Computed values

Crystal; Space group; Theory; Average distance from O to its 2 nearest neighbors [Å]; Average distance from S to its 2 nearest neighbors [Å]
GeO2S2Si; C2, No. 5; r2SCAN; 1.706; 2.157